{"compound": "SiHF3 adsorbed on Si-terminated TaSi2(10-12)", "method": "optB88-vdW//rev-vdW-DF2", "remark": "the same calculation in rev-vdW-DF2 missed its lab check on binding energies; some starts fell apart, so it may be short-lived", "harmonic free energy of adsorption at 10 Pa (200 °C) [eV]": 0.79, "harmonic free energy of adsorption at 10 Pa (300 °C) [eV]": 1.00, "harmonic free energy of adsorption at 10 Pa (400 °C) [eV]": 1.21}
{"compound": "RhAl(110) slab, Al/Rh-terminated, with adsorbed atomic F", "method": "r2SCAN+rVV10//rev-vdW-DF2", "remark": "the same calculation in rev-vdW-DF2 missed its lab check on binding energies", "harmonic free energy of adsorption at 10 Pa (200 °C) [eV]": -3.61, "harmonic free energy of adsorption at 10 Pa (300 °C) [eV]": -3.41, "harmonic free energy of adsorption at 10 Pa (400 °C) [eV]": -3.22}
{"compound": "CuI adsorbed on the Al-terminated θ-CuAl2(001) surface", "method": "RPBE//rev-vdW-DF2", "remark": "the same calculation in rev-vdW-DF2 missed its lab check on binding energies", "harmonic free energy of adsorption at 10 Pa (200 °C) [eV]": -1.34, "harmonic free energy of adsorption at 10 Pa (300 °C) [eV]": -1.10, "harmonic free energy of adsorption at 10 Pa (400 °C) [eV]": -0.86}
{"compound": "atomic Br adsorbed on Si/Ti-terminated C54-TiSi2(131) (axes a < b < c)", "method": "optB88-vdW//rev-vdW-DF2", "remark": "the same calculation in rev-vdW-DF2 missed its lab check on binding energies", "harmonic free energy of adsorption at 10 Pa (200 °C) [eV]": -2.84, "harmonic free energy of adsorption at 10 Pa (300 °C) [eV]": -2.64, "harmonic free energy of adsorption at 10 Pa (400 °C) [eV]": -2.44}
{"compound": "CH3NCH2 on Al-terminated Al3Ta(110)", "method": "optB88-vdW//rev-vdW-DF2", "remark": "the same calculation in rev-vdW-DF2 missed its lab check on binding energies", "harmonic free energy of adsorption at 10 Pa (200 °C) [eV]": -0.23, "harmonic free energy of adsorption at 10 Pa (300 °C) [eV]": 0.04, "harmonic free energy of adsorption at 10 Pa (400 °C) [eV]": 0.32}
{"compound": "SiI3CH2CHCH2 on Si-terminated NiSi2(111)", "method": "optB88-vdW//rev-vdW-DF2", "remark": "the same calculation in rev-vdW-DF2 missed its lab check on binding energies", "harmonic free energy of adsorption at 10 Pa (200 °C) [eV]": 0.18, "harmonic free energy of adsorption at 10 Pa (300 °C) [eV]": 0.50, "harmonic free energy of adsorption at 10 Pa (400 °C) [eV]": 0.83}
{"compound": "SiH3CH2CHCH2 adsorbed on Si-terminated IrSi(011) (axes b < a < c)", "method": "r2SCAN+rVV10//rev-vdW-DF2", "remark": "the same calculation in rev-vdW-DF2 missed its lab check on binding energies; a pose with a barely broken bond is lower; some starts fell apart, so it may be short-lived", "harmonic free energy of adsorption at 10 Pa (200 °C) [eV]": -0.10, "harmonic free energy of adsorption at 10 Pa (300 °C) [eV]": 0.18, "harmonic free energy of adsorption at 10 Pa (400 °C) [eV]": 0.46}
{"compound": "SiF2I2 adsorbed on Si-terminated hexagonal MoSi2(10-11)", "method": "r2SCAN+rVV10//rev-vdW-DF2", "remark": "the same calculation in rev-vdW-DF2 missed its lab check on binding energies", "harmonic free energy of adsorption at 10 Pa (200 °C) [eV]": 0.75, "harmonic free energy of adsorption at 10 Pa (300 °C) [eV]": 1.01, "harmonic free energy of adsorption at 10 Pa (400 °C) [eV]": 1.27}
{"compound": "SiH3N(CH3)2 on Mo(321)", "method": "RPBE//rev-vdW-DF2", "remark": "the same calculation in rev-vdW-DF2 missed its lab check on binding energies; some starts fell apart, so it may be short-lived", "harmonic free energy of adsorption at 10 Pa (200 °C) [eV]": -0.31, "harmonic free energy of adsorption at 10 Pa (300 °C) [eV]": -0.01, "harmonic free energy of adsorption at 10 Pa (400 °C) [eV]": 0.28}
{"compound": "CH3Cl on W(110)", "method": "rev-vdW-DF2", "remark": "this method missed its lab check on binding energies", "harmonic free energy of adsorption at 10 Pa (200 °C) [eV]": 0.43, "harmonic free energy of adsorption at 10 Pa (300 °C) [eV]": 0.65, "harmonic free energy of adsorption at 10 Pa (400 °C) [eV]": 0.86}
{"compound": "CH3NH2 adsorbed on the Si-terminated TiSi(210) surface (b < c < a)", "method": "rev-vdW-DF2", "remark": "this method missed its lab check on binding energies", "harmonic free energy of adsorption at 10 Pa (200 °C) [eV]": -0.13, "harmonic free energy of adsorption at 10 Pa (300 °C) [eV]": 0.11, "harmonic free energy of adsorption at 10 Pa (400 °C) [eV]": 0.35}
{"compound": "CH3NCHC(CH2)OH adsorbed on Ni-terminated δ-Ni2Si(100) (axes b < a < c)", "method": "optB88-vdW//rev-vdW-DF2", "remark": "the same calculation in rev-vdW-DF2 missed its lab check on binding energies", "harmonic free energy of adsorption at 10 Pa (200 °C) [eV]": -0.63, "harmonic free energy of adsorption at 10 Pa (300 °C) [eV]": -0.35, "harmonic free energy of adsorption at 10 Pa (400 °C) [eV]": -0.07}
{"compound": "Al(C2H5)Cl2 on Al-terminated RuAl(100)", "method": "r2SCAN+rVV10//rev-vdW-DF2", "remark": "the same calculation in rev-vdW-DF2 missed its lab check on binding energies", "harmonic free energy of adsorption at 10 Pa (200 °C) [eV]": -0.98, "harmonic free energy of adsorption at 10 Pa (300 °C) [eV]": -0.70, "harmonic free energy of adsorption at 10 Pa (400 °C) [eV]": -0.42}
{"compound": "AlCl3 adsorbed on the Al/Co-terminated CoAl(110) surface", "method": "r2SCAN+rVV10//rev-vdW-DF2", "remark": "the same calculation in rev-vdW-DF2 missed its lab check on binding energies; some starts fell apart, so it may be short-lived; the slab's lower magnetic state isn't used", "harmonic free energy of adsorption at 10 Pa (200 °C) [eV]": -0.84, "harmonic free energy of adsorption at 10 Pa (300 °C) [eV]": -0.60, "harmonic free energy of adsorption at 10 Pa (400 °C) [eV]": -0.36}
{"compound": "CFCOH adsorbed on Ru(0001)", "method": "rev-vdW-DF2", "remark": "this method missed its lab check on binding energies", "harmonic free energy of adsorption at 10 Pa (200 °C) [eV]": -3.04, "harmonic free energy of adsorption at 10 Pa (300 °C) [eV]": -2.75, "harmonic free energy of adsorption at 10 Pa (400 °C) [eV]": -2.47}
{"compound": "atomic F adsorbed on N-terminated ε-TaN(10-11)", "method": "RPBE//rev-vdW-DF2", "remark": "the same calculation in rev-vdW-DF2 missed its lab check on binding energies", "harmonic free energy of adsorption at 10 Pa (200 °C) [eV]": -4.83, "harmonic free energy of adsorption at 10 Pa (300 °C) [eV]": -4.63, "harmonic free energy of adsorption at 10 Pa (400 °C) [eV]": -4.42}
{"compound": "F adatom on Rh(111)", "method": "rev-vdW-DF2", "remark": "this method missed its lab check on binding energies", "harmonic free energy of adsorption at 10 Pa (200 °C) [eV]": -2.79, "harmonic free energy of adsorption at 10 Pa (300 °C) [eV]": -2.59, "harmonic free energy of adsorption at 10 Pa (400 °C) [eV]": -2.39}
{"compound": "CH4 adsorbed on the Co/Si-terminated CoSi(100) surface", "method": "optB88-vdW//rev-vdW-DF2", "remark": "the same calculation in rev-vdW-DF2 missed its lab check on binding energies", "harmonic free energy of adsorption at 10 Pa (200 °C) [eV]": 0.66, "harmonic free energy of adsorption at 10 Pa (300 °C) [eV]": 0.84, "harmonic free energy of adsorption at 10 Pa (400 °C) [eV]": 1.01}
{"compound": "CH3 adsorbed on Si-terminated CoSi2(111)", "method": "RPBE//rev-vdW-DF2", "remark": "the same calculation in rev-vdW-DF2 missed its lab check on binding energies", "harmonic free energy of adsorption at 10 Pa (200 °C) [eV]": -0.64, "harmonic free energy of adsorption at 10 Pa (300 °C) [eV]": -0.41, "harmonic free energy of adsorption at 10 Pa (400 °C) [eV]": -0.17}
{"compound": "HfBr3 adsorbed on Si-terminated HfSi(210) (axes b < c < a)", "method": "RPBE//rev-vdW-DF2", "remark": "the same calculation in rev-vdW-DF2 missed its lab check on binding energies", "harmonic free energy of adsorption at 10 Pa (200 °C) [eV]": -1.12, "harmonic free energy of adsorption at 10 Pa (300 °C) [eV]": -0.84, "harmonic free energy of adsorption at 10 Pa (400 °C) [eV]": -0.56}
{"compound": "HfN(100) slab, Hf/N-terminated, with adsorbed atomic Cl", "method": "r2SCAN+rVV10//rev-vdW-DF2", "remark": "the same calculation in rev-vdW-DF2 missed its lab check on binding energies; the program warned about an electronic state", "harmonic free energy of adsorption at 10 Pa (200 °C) [eV]": -4.11, "harmonic free energy of adsorption at 10 Pa (300 °C) [eV]": -3.91, "harmonic free energy of adsorption at 10 Pa (400 °C) [eV]": -3.71}
{"compound": "C2H2 adsorbed on Ru/Si-terminated CsCl-type RuSi(110)", "method": "rev-vdW-DF2", "remark": "this method missed its lab check on binding energies", "harmonic free energy of adsorption at 10 Pa (200 °C) [eV]": -0.57, "harmonic free energy of adsorption at 10 Pa (300 °C) [eV]": -0.31, "harmonic free energy of adsorption at 10 Pa (400 °C) [eV]": -0.04}
{"compound": "NiF2 adsorbed on the Ni/Si-terminated NiSi(111) surface", "method": "r2SCAN+rVV10//rev-vdW-DF2", "remark": "the same calculation in rev-vdW-DF2 missed its lab check on binding energies; some starts fell apart, so it may be short-lived", "harmonic free energy of adsorption at 10 Pa (200 °C) [eV]": -3.07, "harmonic free energy of adsorption at 10 Pa (300 °C) [eV]": -2.80, "harmonic free energy of adsorption at 10 Pa (400 °C) [eV]": -2.54}
{"compound": "Al/Sc-terminated Al3Sc(111) with adsorbed cyclo-C(CH2)CHCHCHCH", "method": "rev-vdW-DF2", "remark": "this method missed its lab check on binding energies", "harmonic free energy of adsorption at 10 Pa (200 °C) [eV]": -1.11, "harmonic free energy of adsorption at 10 Pa (300 °C) [eV]": -0.83, "harmonic free energy of adsorption at 10 Pa (400 °C) [eV]": -0.56}